Simulation summary

compound	space group	theory	result	experiment
LuTe	P63/mmc, no. 194	r2SCAN+rVV10	theoretical density 9.35 g/cm^3; cohesive energy (E_coh) 4.87 eV per atom; DOS at the Fermi level 0.32 per eV per atom	-
LaCs3OBr4	Cmmm, no. 65	r2SCAN	theoretical density 4.39 g/cm^3; cohesive energy (E_coh) 3.97 eV per atom	-
OsSnSe	Pmn21, no. 31	r2SCAN+rVV10	theoretical density 10.94 g/cm^3; formation energy ΔE_cp relative to the most competing phases 191 meV atom⁻¹; cohesive energy (E_coh) 4.99 eV per atom	-
BiTl	P4/mmm, no. 123	r2SCAN+rVV10	theoretical density 11.10 g/cm^3; formation energy ΔE_cp relative to the most competing phases 31 meV atom⁻¹; cohesive energy (E_coh) 2.44 eV per atom; DOS at the Fermi level 0.51 per eV per atom	-
high-temperature LaBO3	-	r2SCAN	theoretical density 5.11 g/cm^3; formation energy ΔE_cp relative to the most competing phases 16 meV atom⁻¹; cohesive energy (E_coh) 7.06 eV per atom	density 5.06 g/cm³ (high-temperature monoclinic, directly measured density)
Li3PH5B	Cm, no. 8	r2SCAN	theoretical density 1.06 g/cm^3; formation energy ΔE_cp relative to the most competing phases 12 meV atom⁻¹; cohesive energy (E_coh) 3.03 eV per atom	-
BaSrTiSnO6	Pmm2	r2SCAN+rVV10	theoretical density 6.22 g/cm^3; formation energy ΔE_cp relative to the most competing phases 20 meV atom⁻¹; cohesive energy (E_coh) 5.99 eV per atom	-
Na3Ir4Sb4	I-43m	PBE	theoretical density 8.51 g/cm^3; formation energy ΔE_cp relative to the most competing phases 66 meV atom⁻¹; cohesive energy (E_coh) 4.18 eV per atom; DOS at the Fermi level 0.38 per eV per atom	-
BaCaCuGa	Amm2	r2SCAN	theoretical density 4.24 g/cm^3; formation energy ΔE_cp relative to the most competing phases 88 meV atom⁻¹; cohesive energy (E_coh) 2.94 eV per atom; DOS at the Fermi level 0.80 per eV per atom	-
AlPt2Sc	P63/mmc, no. 194	r2SCAN	theoretical density 11.31 g/cm^3; formation energy ΔE_cp relative to the most competing phases 15 meV atom⁻¹; cohesive energy (E_coh) 5.99 eV per atom; DOS at the Fermi level 0.64 per eV per atom	-
CuSr2O2Cl	R-3m, no. 166	r2SCAN	theoretical density 3.99 g/cm^3; formation energy ΔE_cp relative to the most competing phases -1 meV atom⁻¹; cohesive energy (E_coh) 4.80 eV per atom	-
Pb2BrCl3	P-4m2, no. 115	r2SCAN	theoretical density 5.56 g/cm^3; formation energy ΔE_cp relative to the most competing phases 35 meV atom⁻¹	-
In6Te4Se5	Cm, no. 8	PBE	theoretical density 5.30 g/cm^3; formation energy ΔE_cp relative to the most competing phases 28 meV atom⁻¹; cohesive energy (E_coh) 2.86 eV per atom	-
CoBe3	Pm-3m	r2SCAN	theoretical density 4.27 g/cm^3; formation energy ΔE_cp relative to the most competing phases 53 meV atom⁻¹; cohesive energy (E_coh) 4.20 eV per atom; DOS at the Fermi level 0.44 per eV per atom	-
Ca3PbN	Pm-3m	PBEsol	theoretical density 4.93 g/cm^3; DOS at the Fermi level 0.83 per eV per atom	-
SnPt2Y	P63/mmc, no. 194	r2SCAN	theoretical density 12.31 g/cm^3; formation energy ΔE_cp relative to the most competing phases -36 meV atom⁻¹; cohesive energy (E_coh) 5.77 eV per atom; DOS at the Fermi level 0.44 per eV per atom	-